Simulation summary

When monoclinic Mo₂Cr₃C₂ [C2/m, monoclinic] (uniaxial [100] strain of -1.2%) is calculated with r2SCAN meta-GGA, the longest Cr bond length in the first coordination shell is 2.100 Å and the mean transverse strain ε_trans is 0.413 %.
When triclinic Ca₂CrP₃ [P1̄, triclinic] (-1% biaxial strain parallel to (001)) is calculated with r2SCAN meta-GGA, the longest Cr bond length in the first coordination shell is 2.226 Å and the strain perpendicular to the (001) plane is 0.609 %.
When orthorhombic chromium ditelluride (CrTe₂) [Pnnm, orthorhombic] (-1% biaxial strain parallel to (001)) is calculated with DFT (PBEsol) (remark: not the ground state), the longest Cr bond length in the first coordination shell is 2.634 Å and the strain perpendicular to the (001) plane is 0.916 %.
When monoclinic Cr₂Mn [C2/m, monoclinic] (+3% biaxial strain parallel to (010)) is calculated with r2SCAN meta-GGA, the longest Cr bond length in the first coordination shell is 2.469 Å and the strain perpendicular to the (010) plane is -1.915 %.
When Cr2OSBr2 [Pmmn] (at 0.5 GPa) is calculated with r2SCAN+rVV10, the longest Cr bond length in the first coordination shell is 2.495 Å and the relative volume change is -1.761 %.
We ran DFT (PBEsol) on orthorhombic Cr₂Co₃Ir₃ [Fmmm, orthorhombic] (remark: doubtful) and found that its longest Cr bond length in the first coordination shell is 2.591 Å.
When orthorhombic IrCr₂SbO₈ [Cmmm, orthorhombic] (uniaxial [001] strain of +1.5%) is calculated with r2SCAN meta-GGA (remark: doubtful), the longest Cr bond length in the first coordination shell is 1.993 Å and the mean transverse strain ε_trans is -0.453 %.
We ran r2SCAN meta-GGA on Ta11Cr [Cmmm] (at 12 GPa) and found that its longest Cr bond length in the first coordination shell is 2.748 Å and its relative volume change is -5.150 %.